Simulation summary

unsupported 6-cation-layer ZrO₂ (001) slab cleaved from the monoclinic P21/c phase, surface loading of 1 HF for every 27 Å² of each face by r²SCAN+rVV10 (remark: not checked against measurements) => average cation Bader charge in cation layer 1 from the surface (averaged over both surfaces) 2.67 e, average cation Bader charge in cation layer 2 from the surface (averaged over both surfaces) 2.67 e, average cation Bader charge in cation layer 3 from the surface (averaged over both surfaces) 2.67 e
free-standing HfO₂ slab (parent phase: tetragonal P42/nmc, orientation: (100), cation layers: 7), hkl relative to a 3.6 Å × 3.6 Å × 5.2 Å cell, unpassivated by r²SCAN+rVV10 (remark: not checked against measurements) => average cation Bader charge in cation layer 1 from the surface (averaged over both surfaces) 2.60 e, average cation Bader charge in cation layer 2 from the surface (averaged over both surfaces) 2.65 e, average cation Bader charge in cation layer 3 from the surface (averaged over both surfaces) 2.65 e, average cation Bader charge in cation layer 4 from the surface (averaged over both surfaces) 2.69 e
unsupported 6-cation-layer (010) slab cleaved from ferroelectric o-Hf₀.₅Zr₀.₅O₂ (Pca21), spontaneous polarization along c, Hf/Zr/Hf/Zr plane sequence, top and bottom surfaces each with 2 HF added per 27 Å² by r²SCAN+rVV10 (remark: not checked against measurements) => average cation Bader charge in cation layer 1 from the surface (averaged over both surfaces) 2.71 e, average cation Bader charge in cation layer 2 from the surface (averaged over both surfaces) 2.67 e, average cation Bader charge in cation layer 3 from the surface (averaged over both surfaces) 2.67 e
unsupported monoclinic θ-Al₂O₃(001) film (C2/m, 6 cation layers), indexed using lattice parameters 11.8, 2.9 and 5.6 Å, 2×1 simulation cell, 1 NH₃ per 34 Å² added to each of the two surfaces by r²SCAN+rVV10 (remark: not checked against measurements) => average cation Bader charge in cation layer 1 from the surface (averaged over both surfaces) 2.49 e, average cation Bader charge in cation layer 2 from the surface (averaged over both surfaces) 2.50 e, average cation Bader charge in cation layer 3 from the surface (averaged over both surfaces) 2.50 e
free-standing rock-salt (Fm-3m) MgO(100) slab with 8 cation layers, clean slab by r²SCAN+rVV10 (remark: not checked against measurements) => average cation Bader charge in cation layer 1 from the surface (averaged over both surfaces) 1.68 e, average cation Bader charge in cation layer 2 from the surface (averaged over both surfaces) 1.67 e, average cation Bader charge in cation layer 3 from the surface (averaged over both surfaces) 1.67 e, average cation Bader charge in cation layer 4 from the surface (averaged over both surfaces) 1.67 e
a free-standing (10-11) film of 8 cation layers cut from hexagonal (P-3m1) La2O3, indexed on a 3.9 × 3.9 × 6.1 Å cell, bare by r²SCAN+rVV10 (remark: not checked against measurements) => average cation Bader charge in cation layer 1 from the surface (averaged over both surfaces) 2.01 e, average cation Bader charge in cation layer 2 from the surface (averaged over both surfaces) 2.08 e, average cation Bader charge in cation layer 3 from the surface (averaged over both surfaces) 2.07 e, average cation Bader charge in cation layer 4 from the surface (averaged over both surfaces) 2.08 e
a free-standing (010) film of 8 cation layers cut from brookite (Pbca) TiO2, indexed on a 9.2 × 5.4 × 5.1 Å cell, bare by r²SCAN+rVV10 (remark: not checked against measurements) => average cation Bader charge in cation layer 1 from the surface (averaged over both surfaces) 2.26 e, average cation Bader charge in cation layer 2 from the surface (averaged over both surfaces) 2.33 e, average cation Bader charge in cation layer 3 from the surface (averaged over both surfaces) 2.35 e, average cation Bader charge in cation layer 4 from the surface (averaged over both surfaces) 2.35 e
freestanding 10-cation-layer (010) slab cleaved from bulk C2/m β-Ga₂O₃, hkl in the 12.2 × 3.0 × 5.8 Å cell setting, NH-for-O substitution at 3 per 69 Å² on each face by r²SCAN+rVV10 (remark: not checked against measurements) => average cation Bader charge in cation layer 1 from the surface (averaged over both surfaces) 1.80 e, average cation Bader charge in cation layer 2 from the surface (averaged over both surfaces) 1.86 e, average cation Bader charge in cation layer 3 from the surface (averaged over both surfaces) 1.94 e, average cation Bader charge in cation layer 4 from the surface (averaged over both surfaces) 1.96 e, average cation Bader charge in cation layer 5 from the surface (averaged over both surfaces) 1.95 e